Simulation summary

At the PBE level, Ga₃In₅O₁₂ (P1, no. 1) shows an average distance between Ga and its 6 nearest neighbours of 2.057 Å.
At the PBEsol level, Ga₃Au₂Pt (C2, no. 5) shows a calculated E_gap of 0.00 eV.
According to LDA, the Ni₂GeSi (010) surface (Pmc2₁, no. 26) (5.6 Å slab) has a surface energy σ of 2.36 J m⁻².
At the r2SCAN level, the (110) surface of TiCo (Pm-3m) (8.3 Å film) (remark: doubtful) shows a total magnetic moment per atom of 0.15 Bohr magnetons per atom.
At the r2SCAN level, TaWN2 (Pmm2) shows a density of states N(E) averaged over approximately EF ± 0.4 eV of 0.385 states/eV per atom.
According to MACE-MPA-0+D3(BJ) (machine-learned potential), the (001) surface of AlN (Fm-3m) (16.2 Å film) has a surface energy σ of 1.94 J m⁻².
According to rSCAN, a neutral Ge-on-Pd antisite in Heusler Pd₂LiGe (pure-element reservoirs, 32-atom supercell) (remark: doubtful: it includes the strain energy of another functional's geometry) has a formation enthalpy of 1.34 eV.
At the MACE-MPA-0 (machine-learned potential) level, Sc₃Y₂N₅ (Immm, no. 71) shows a formation enthalpy of -1.81 eV per atom.
According to r²SCAN+D3(BJ), a neutral Se-on-Te antisite (site 4 of 5) in Sb₆SeTe₈ (Cm, no. 8) (pure-element reservoirs, 30-atom supercell) has a formation enthalpy of -0.12 eV.
At the r2SCAN level, wurtzite SiGe (P63mc) shows a unit-cell parameter a of 3.903 Å and a cell parameter along the c axis of 6.452 Å.
At the PBEsol level, CuNi (C2/m, no. 12) shows an average volume per atom of 10.8 Å³ per atom.
According to PBEsol, the (11-20) surface of Zn2SSe (R3m) (3.9 Å film) has an average distance from each atom to its closest neighbor of 2.277 Å, a film thickness measured between the outermost atomic centers of 2.492 Å and a closest atom–atom distance of 2.240 Å.
At the LDA level, a neutral Fe vacancy defect in NiFe₂ (I4/mmm, no. 139) (27-atom supercell at -0.5% (001) epitaxial strain) shows a mean outward NN displacement Δr around the defect of -0.032 Å and a displacement d_max of the most displaced host atom of 0.106 Å.
At the PBE level, Ti₂ZrHfGe₂Si₆ (C2, no. 5) shows a density of states N(E) averaged over approximately EF ± 0.4 eV of 0.350 states/eV per atom.
At the LDA level, a neutral Sn-on-Ge antisite in SnGeO₂ (P4/nmm, no. 129) (pure-element reservoirs, 32-atom supercell) shows a formation enthalpy of -0.25 eV.
At the MACE-MPA-0 (machine-learned potential) level, Ta₃Hf₂ (C2/m, no. 12) shows a formation enthalpy of 0.10 eV per atom.